YAlGe [Cmcm, No. 63]
functional: DFT-r2SCAN
energy of formation: -0.72 eV/atom